We ran HSE06 hybrid DFT on Ba3 O7 Ti2 (space group I4/mmm) and found that its calculated least direct gap is 3.43 eV.

We ran r2SCAN meta-GGA on Bi1 Ce1 In2 (space group P4/mmm) (remark: the magnetic order is undecided) and found that its largest atomic moment is 1.06 μB, its magnetisation is 0.00 T and its size of the spin polarisation at Fermi level is 0.00 %.

We ran HSE06 hybrid DFT on rock-salt-derived Mg2NbN3 (space group C2/m) and found that its calculated least direct gap is 2.23 eV, its density is 4.92 g/cm³ and its energy above competing phases is 18 meV/atom.

We ran DFT (PBEsol) on Cu2Pd3Se4 (space group P21/c) and found that its density is 8.32 g/cm³, its energy above competing phases is 4 meV/atom and its states at Fermi level is 0.24 per eV per atom. Experimentally, it has a density of 8.02 g/cm³ (jagueite, natural, slightly Ag-bearing, X-ray density).